Simulation summary

## tetragonal Hf2Si (space group I4/mcm)
rev-vdW-DF2 results
shortest Hf-Hf distance: 2.902 Å
shortest Hf-Si distance: 2.790 Å
shortest Si-Si distance: 2.589 Å

## a-InGaZnO4 at a low density of 4.75 g/cm³, O atom (neighbours Ga at 1.84 Å (which has 3 O), Ga at 1.85 Å (4 O), Ga at 1.95 Å (4 O); 2.67 Å from the defect) at an O vacancy (charge +1; the missing O was bonded to 2 In and 1 Ga; nearest metals In at 1.6 Å, Ga at 1.9 Å, Zn at 2.5 Å, In at 2.8 Å and Ga at 3.0 Å)
LAK on r2SCAN geometries results
remark: not checked against measurements; a learned potential made the glass; this form is never the stable one in HSE06
isotropic ¹⁷O hyperfine coupling: -30.6 MHz
principal ¹⁷O hyperfine value (smallest in size): -19.9 MHz
principal ¹⁷O hyperfine value (middle in size): -20.4 MHz
principal ¹⁷O hyperfine value (largest in size): -51.4 MHz

## amorphous indium-gallium oxide (1:2 In:Ga), O atom (bonded to 1 In and 2 Ga; 2.29 Å from the defect) at an O vacancy (charge 0; the missing O was bonded to 1 In and 3 Ga; nearest metals In at 1.8 Å, Ga at 1.9 Å, Ga at 2.3 Å, Ga at 2.3 Å and Ga at 3.2 Å)
r2SCAN results
remark: not checked against measurements; a learned potential made the glass; with the core hole its sign may differ
initial-state O 1s binding-energy shift (relative to its element's mean in the defect-free film): 0.86 eV
initial-state O 1s binding-energy shift (relative to the same atom without the defect): 0.45 eV

## clean NiAl(110) slab, I atom (bonded to 2 Ni and 2 Al of the surface) of reacted TiI4 (split into I3Ti (on Ni) and I (on Al and Ni)), coverage = 1.08/nm2
r2SCAN+rVV10 results
remark: other products may be lower
shortest bond length I-Ni (to the surface): 2.63 Å
longest bond length I-Ni (to the surface): 2.67 Å
shortest bond length I-Al (to the surface): 2.95 Å
longest bond length I-Al (to the surface): 2.96 Å
height above the adsorbate-free surface's top heavy atom: 2.1 Å

## dissociation of adsorbed CH3CH(CH3)OH into adsorbed CH3C(CH3)OH and H on W(110)
rev-vdW-DF2 results
C-H distance in the transition state (breaking bond): 1.50 Å
magnitude of the transition state's imaginary frequency (rigid slab): 1080 cm-1
net Bader charge on the adsorbate in the transition state: -0.33 e
zero-point correction to the forward barrier: -0.18 eV

## m-phase Hf0.5Zr0.5O2 (P21/c) with a silicon content of 9.38% of all cations, stress-free, Zr15Hf14Si3O64 SQS supercell, one configuration
HSE06 on r2SCAN+rVV10 geometries results
remark: not checked against measurements; the monoclinic phase is strongly distorted
computed band gap (counting any defect levels): 5.7 eV

## α-quartz SiO2 (space group P3221), complex formed by a F interstitial defect and a N substitutional on O, charge +1, spin 1/2, about C1 symmetry, nucleus: Si with 3 O at 1.58 to 1.59 Å and 1 N at 1.85 Å, 1.85 Å from the atom with the most spin
HSE06 results
remark: the isotropic part lacks core polarization
isotropic ²⁹Si hyperfine coupling a: 23.1 MHz
axial ²⁹Si hyperfine coupling b (A∥ = a + 2b): 0.22 MHz

## clean p(2×2)-reconstructed Si(100) surface with asymmetric dimers, reaction SiHCl3 → SiHCl2* + Cl*, cell footprint 1.18 nm²
r2SCAN+rVV10 results
remark: this method missed its lab check on barriers; a lower path may exist
activation barrier (from the adsorbed state): 0.16 eV
transition-state energy (relative to the separated reactants): -0.26 eV

## gaseous AlBr2⁻, singlet, anion of: aluminium dibromide
ωB97X-D3(BJ) results
Al-Br distance (center to ligand): 2.452 Å
Br-Al-Br angle: 98 degrees

## substitution of C4H4NO2⁻ for H2O in aqueous [In(H2O)6]³⁺ to form [In(C4H4NO2)(H2O)5]²⁺, ligand, in any protonation state: succinimidate
PBE0-D3(BJ)/SMD//B3LYP-D4 with 12 explicit outer waters results
remark: the same calculation in ωB97M-V/SMD missed its lab check; the method's mean absolute error on like measurements is 2.2 log units; a structure keeps a stray imaginary mode
log10 of the binding constant at 25 °C: 10.8

## Si40O40N18C10H14 model of amorphous SiOCN with 11 at.% hydrogen, reaction Si-N + H2 → Si-H + H-N of one molecule with one Si-N bond, at one 1.77 Å bond picked as typical, with the attacked Si bonded to 1 O, 2 N and 1 C, and the leaving N to 3 Si at angles of 107° and 122° to the bond, in the product
r2SCAN+rVV10 results
remark: the glass is a bond-switching model; the attacked bond doesn't fully break
Bader charge of the attacked Si: 2.99 e
Bader charge of the leaving N: -1.99 e
Bader charge of the molecule's attacking H: -0.70 e
Bader charge of the transferred H: 0.45 e

## amorphous Ga-Zn oxide (Ga:Zn = 1:5), O atom (bonded to 4 Zn at 1.88 to 2.06 Å), defect-free, quenched sample 1
LAK on r2SCAN geometries results
remark: such values missed their lab check; a learned potential made the glass; the sign means little, as η is near 1
quadrupole coupling C_Q of ¹⁷O: 2.19 MHz

## pristine Mo(110), reaction Zr(NMe2)4 → Zr(NMe2)3* + NMe2* (Zr(NMe2)4 = tetrakis(dimethylamido)zirconium), cell footprint 1.12 nm²
optB88-vdW//r2SCAN+rVV10 results
remark: not checked against measurements
reaction energy (from the separated reactants to the adsorbed products): -3.55 eV

## amorphous indium gallium zinc oxide with an atomic ratio of In:Ga:Zn = 4:2:3, O atom (bonded to 3 In; 2.82 Å from the defect) at an O vacancy holding one H (charge +1; as H on metal; the missing O was bonded to 2 In and 1 Ga; nearest metals Ga at 1.6 Å, In at 2.1 Å, In at 2.9 Å, In at 3.1 Å and Ga at 3.2 Å)
r2SCAN results
remark: not checked against measurements; a learned potential made the glass; without the cell's charged background, about 0.2 eV higher per unit of positive charge; with the core hole its sign may differ
initial-state O 1s binding-energy shift (relative to its element's mean in the defect-free film): -0.33 eV
initial-state O 1s binding-energy shift (relative to the same atom without the defect): 0.04 eV

## AlN, complex formed by a B substitutional on Al and a B substitutional on Al, ground-state configuration in each charge state
HSE06 results
remark: the pair may not be bound; not checked against measurements
relaxation volume (charge 0): -20.5 Å³
slope of the formation energy with tensile biaxial strain in the (001) plane (charge 0): 410 meV/%
slope of the formation energy with tensile strain under uniaxial stress along [100] (charge 0, minimum over orientations): 143 meV/%
slope of the formation energy with tensile strain under uniaxial stress along [100] (charge 0, maximum over orientations): 147 meV/%

## amorphous In-Zn oxide (In:Zn = 5:1), In atom (bonded to 5 O; to 6 O without the defect; 2.96 Å from the defect) at an O vacancy holding one H (charge +1; as H on metal; the missing O was bonded to 4 In; nearest metals In at 2.0 Å, In at 2.2 Å, In at 2.8 Å, In at 3.0 Å and In at 3.6 Å)
r2SCAN results
remark: such values missed their lab check, which had only other elements; a learned potential made the glass; the sign means little, as η is near 1
quadrupole coupling C_Q of ¹¹⁵In: 373 MHz
field-gradient asymmetry η: 0.94